DFT results

| formula | symmetry | case | theory | remark | result |
|---|---|---|---|---|---|
| GaOsO4 | P21/c, no. 14 | biaxial ε_∥ = -0.5%, (100) plane | PET-MAD-S 1.6 (machine-learned potential) | - | strain energy E_s 0.638 meV atom⁻¹; average in-plane stress (tensile positive) -2.062 GPa |
| γ-Si3N4 | Fd-3m | +3% biaxial strain in the (111) plane, other dimensions held | MACE-MPA-0 (machine-learned potential) | - | strain energy E_s 40.04 meV atom⁻¹; average in-plane stress (tensile positive) 23.19 GPa |
| PtHgF6 | R-3 | +1.6% uniaxial strain along [0001], other dimensions held | DFT (PBEsol) | - | strain energy E_s 0.005 meV atom⁻¹; tension-positive uniaxial stress 0.834 GPa |
| GaCoGe | P4/nmm, no. 129 | biaxial ε_∥ = -2.4%, (001) plane | DFT (PBEsol) | doubtful | strain energy E_s 13.46 meV atom⁻¹ |
| HgCu2SiSeTe3 | Cm, no. 8 | biaxial ε_∥ = +3%, (100) plane | r2SCAN meta-GGA | - | strain energy E_s 15.97 meV atom⁻¹; average in-plane stress (tensile positive) 3.142 GPa |
| ilmenite-type SnCaO3 | - | biaxial ε_∥ = -3%, (0001) plane | DFT (PBEsol) | - | strain energy E_s 23.24 meV atom⁻¹; average in-plane stress (tensile positive) -9.197 GPa |
| 1T-PdSe2 | P-3m1 | +2.4% uniaxial strain along [0001] | MACE-MPA-0 (machine-learned potential) | - | strain energy E_s 1.035 meV atom⁻¹; tension-positive uniaxial stress 0.607 GPa |
| antiperovskite SnSr3O | - | +4.5% [110]/[001] shear strain | optB88-vdW | - | strain energy E_s 7.065 meV atom⁻¹; shear stress component 1.851 GPa |
| AlScGa4Y2N8 | Amm2, no. 38 | [001] axis strained uniaxially by -2% | PET-OMAD-S (machine-learned potential) | - | strain energy E_s 1.263 meV atom⁻¹; tension-positive uniaxial stress -1.403 GPa |
| Al2Ca2Te5 | P-3m1, no. 164 | biaxial ε_∥ = -0.8%, (0001) plane | rev-vdW-DF2 | - | strain energy E_s 0.931 meV atom⁻¹; average in-plane stress (tensile positive) -0.558 GPa |
| Ga4Zr3 | Immm, no. 71 | biaxial ε_∥ = -0.5%, (001) plane | MACE-MPA-0 (machine-learned potential) | - | strain energy E_s 0.689 meV atom⁻¹; average in-plane stress (tensile positive) -1.183 GPa |
| Ga2In2Au7 | C2/m, no. 12 | biaxial ε_∥ = -1.5%, (001) plane | DFT (PBEsol) | doubtful | strain energy E_s 2.706 meV atom⁻¹ |
| SnPb4Se2Te3 | R-3m, no. 166 | biaxial ε_∥ = +2.25%, (0001) plane | DFT (PBEsol) | - | strain energy E_s 6.171 meV atom⁻¹; average in-plane stress (tensile positive) 1.393 GPa |
| TiZrMg2O6 | R3, no. 146 | biaxial ε_∥ = -1.2%, (11-20) plane | DFT (PBEsol) | - | strain energy E_s 3.117 meV atom⁻¹; average in-plane stress (tensile positive) -3.635 GPa |
| RuTiSrBaO6 | F-43m, no. 216 | under uniaxial strain of +4.5% in the [111] direction, other dimensions fixed | PET-OMat-S (machine-learned potential) | - | strain energy E_s 21.27 meV atom⁻¹; tension-positive uniaxial stress 11.49 GPa |
| NpH2 | Fm-3m, no. 225 | under biaxial strain of +2.4% in the (001) plane, other dimensions fixed | r2SCAN meta-GGA | not the ground state; doubtful: the cells may be in different spin or electronic states, so their differences needn't come from the stated change | strain energy E_s 7.145 meV atom⁻¹; average in-plane stress (tensile positive) 4.014 GPa |